First-principles data

When an Al2S3(0001) slab (#155) is calculated with r²SCAN+rVV10, the surface energy σ is 0.10 J m⁻². When an Ag4CuCd7In4Se15At(-111) slab (#1) is calculated with r²SCAN, the surface energy σ is 0.36 J m⁻². When a Ni2Pd4Cu3In3(118) slab (#139) (treated as non-magnetic) is calculated with r²SCAN, the surface energy σ is 1.43 J m⁻². When a TiSi2-type RuAl2(011) slab is calculated with r²SCAN, the surface energy σ is 2.21 J m⁻². We ran r²SCAN+rVV10 on the (111) surface of CdF2·2H2O (C2221) and found that its surface energy σ is 0.44 J m⁻². We ran r²SCAN on a Ta3C2S2(0001) slab (#164) and found that its surface energy σ is 0.06 J m⁻². When the (10-1) surface of BiNiO(AsO4) (#2) is calculated with r²SCAN, the surface energy σ is 0.69 J m⁻². We ran r²SCAN on a Ni2ZrSi(10-16) slab (#194) and found that its surface energy σ is 2.33 J m⁻². When the (021) surface of NaRh2H7 (Cmmm) is calculated with r²SCAN, the surface energy σ is 0.66 J m⁻². We ran r²SCAN on a MgHgSi2N4(100) slab (#82) and found that its surface energy σ is 2.56 J m⁻². We ran r²SCAN on a PtRhO4(20-1) slab (#10) and found that its surface energy σ is 1.59 J m⁻². We ran r²SCAN on a NaMoSeS(001) slab (#2) (remark: may be polar) and found that its surface energy σ is 0.67 J m⁻². We ran r²SCAN on the (12-32) surface of AcWN3 (R3m) (remark: may be polar) and found that its surface energy σ is 1.60 J m⁻². We ran r²SCAN on a ScNi3Cu2(11-26) slab (#160) (treated as non-magnetic) and found that its surface energy σ is 2.16 J m⁻². We ran r²SCAN on an Y17Zr20N40(0001) slab (#160) and found that its surface energy σ is 0.91 J m⁻². We ran r²SCAN+rVV10 on the (103) surface of CsWS3 (Immm) and found that its surface energy σ is 0.21 J m⁻². We ran r²SCAN+U+rVV10 on a V2W2O11(001) slab (#12) (remark: may be polar) and found that its surface energy σ is 1.92 J m⁻². We ran r²SCAN+D4 on an AlAsSe3(001) slab (#12) and found that its surface energy σ is 0.09 J m⁻². When a Mg9Zn2As4Te5(01-15) slab (#166) is calculated with r²SCAN+rVV10 (remark: may be polar), the surface energy σ is 0.71 J m⁻². When a Ba4LaSbSe4(100) slab (#87) is calculated with r²SCAN+rVV10, the surface energy σ is 0.57 J m⁻². We ran r²SCAN on a Nb4N5(0001) slab (#187) and found that its surface energy σ is 1.01 J m⁻². We ran r²SCAN on a MgGeP2(103) slab (#122) and found that its surface energy σ is 0.89 J m⁻². We ran r²SCAN+rVV10 on a Nb3W2Si3C(001) slab (#12) and found that its surface energy σ is 2.70 J m⁻². We ran r²SCAN on a HfPt5Al2(001) slab (#139) and found that its surface energy σ is 1.79 J m⁻². When the (10-14) surface of YThN2 (R-3m) is calculated with r²SCAN+rVV10, the surface energy σ is 1.36 J m⁻². We ran LDA on a Zr4MoGe3(110) slab (#140) and found that its surface energy σ is 2.13 J m⁻². When a Ba3Sr9Bi4I4Br8(100) slab (#12) is calculated with r²SCAN (remark: perhaps lowered by a distortion), the surface energy σ is 0.52 J m⁻². When a Pd3Se4(110) slab (#227) is calculated with r²SCAN, the surface energy σ is 0.62 J m⁻². We ran r²SCAN on the (110) surface of ZnBe(CN2)2 (I-42d) and found that its surface energy σ is 0.54 J m⁻². We ran PBEsol on the (111) surface of PdPtCdSn (Cmcm) and found that its surface energy σ is 1.07 J m⁻². We ran r²SCAN+rVV10 on the (101) surface of PbICl (P4/nmm) and found that its surface energy σ is 0.31 J m⁻². We ran r²SCAN on a BaSi3O7(100) slab (#40) (remark: may be polar) and found that its surface energy σ is 1.64 J m⁻².